Simulation summary

r2SCAN run on Al2ScN3 [P63mc, No. 186] finished: a = 3.233 Å, cell parameter along the c axis = 15.50 Å
PBE run on GaAlAs2 [Pmn21] finished: a = 4.060 Å, cell length b = 7.019 Å, cell parameter along the c axis = 6.674 Å, ρ_calc = 4.305 g/cm³, average distance from each atom to its closest neighbor = 2.484 Å, separation of the closest pair of atoms = 2.480 Å
PBE+D3(BJ) run on ordered NbWS3.5Se0.5 [Pm, No. 6] finished: a = 5.623 Å, cell length b = 3.241 Å, cell parameter along the c axis = 12.03 Å, ρ_calc = 6.489 g/cm³, average distance from each atom to its closest neighbor = 2.430 Å, conventional-cell β = 90.32 degrees
PBEsol run on Ga2Al3P3As2 [Cm] finished: a = 12.99 Å, cell length b = 3.922 Å, cell parameter along the c axis = 9.597 Å, ρ_calc = 3.614 g/cm³, average distance from each atom to its closest neighbor = 2.380 Å, conventional-cell β = 119.5 degrees